First-principles data

| Compound | Space group | Case | Method | Remark | Result |
|---|---|---|---|---|---|
| RbLiIrCl6 | P312, no. 149 | - | DFT (LDA) | - | DOS within ~0.2 eV of EF 0.849 states/eV per atom; electron spin polarization in an energy window around EF -50.32 %; maximum spin magnetic moment on a single atom 0.489 Bohr magnetons |
| MgPd4Zn3 | P4/mmm, no. 123 | - | r2SCAN+SOC | - | DOS within ~0.2 eV of EF 0.215 states/eV per atom |
| Ti4CrMoPt2 | P4/mmm | - | LAK | doubtful: the cells may be in different spin or electronic states, so their differences needn't come from the stated change | DOS within ~0.2 eV of EF 0.661 states/eV per atom |
| 1T-niobium disulphide | - | uniaxial ε_[11-20] = +2%, ε⊥ = 0 | GFN1-xTB (tight binding) | - | DOS within ~0.2 eV of EF 1.153 states/eV per atom; average vF 1.965 10⁵ m/s; strain energy per atom 2.607 meV atom⁻¹; uniaxial stress (tension positive) 2.190 GPa |
| Y4SeTe5 | C2/m, no. 12 | (010) biaxial strain, ε = +2.4% | DFT-PBEsol | - | DOS within ~0.2 eV of EF 0.154 states/eV per atom; strain energy per atom 7.424 meV atom⁻¹; mean in-plane stress σ∥ (positive = tensile) 1.512 GPa |
| V2Pt6B | Fm-3m, no. 225 | - | SCAN | - | DOS within ~0.2 eV of EF 0.683 states/eV per atom; electron spin polarization in an energy window around EF 95.18 %; maximum spin magnetic moment on a single atom 2.226 Bohr magnetons |
| LuTe | P-6m2 | - | WC | - | DOS within ~0.2 eV of EF 1.009 states/eV per atom; average vF 3.746 10⁵ m/s |
| MnRuRhGe | F-43m, no. 216 | (001) biaxial strain, ε = -1% | DFT-PBEsol | - | DOS within ~0.2 eV of EF 0.586 states/eV per atom; average vF 2.295 10⁵ m/s; electron spin polarization in an energy window around EF 95.18 %; maximum spin magnetic moment on a single atom 3.313 Bohr magnetons; MAE (positive for easy axis) 0.014 meV atom⁻¹; magnetocrystalline anisotropy constant K (K > 0 for an easy axis) 0.175 MJ/m³ |
| Mo3Pt2NiSi3 | P3m1 | - | BEEF-vdW | - | DOS within ~0.2 eV of EF 0.682 states/eV per atom |
| MgGa | C2/m, no. 12 | uniaxial [001] strain of +0.8% | DFT-PBEsol | - | DOS within ~0.2 eV of EF 0.381 states/eV per atom; average vF 10.72 10⁵ m/s; uniaxial stress (tension positive) 0.632 GPa |
| TaAg3 | I4/mmm, no. 139 | same cell size and shape as TaPd3 | DFT-PBEsol | - | DOS within ~0.2 eV of EF 0.699 states/eV per atom; average vF 3.470 10⁵ m/s; arithmetic mean of the Voigt and Reuss shear moduli 52.90 GPa; polycrystalline Young's modulus (Hill) 149.1 GPa; c11 313.4 GPa; c12 299.6 GPa |
| HfCd | P4/nmm | - | DFT (LDA) | - | DOS within ~0.2 eV of EF 0.614 states/eV per atom; average vF 4.425 10⁵ m/s |